DFT results

DFT (PBEsol) run on TaC (P-62m), on the lattice of TaN finished: average DOS within approximately ±0.2 eV of the Fermi level = 0.662 states/eV per atom